Calculations on substitutional Hf on the La site next to substitutional N on the O site in A-type lanthanum sesquioxide (charge 0, at a 4-fold site of O, C3v symmetry, local vibrational mode: the 2nd highest of 3, mainly a stretch of Hf-N) with DFT-r2SCAN (remark: its lab check passed, but had no case like this) yield an isotope shift of the harmonic wavenumber (¹⁵N in place of ¹⁴N at the defect's N) of -3.9 cm-1.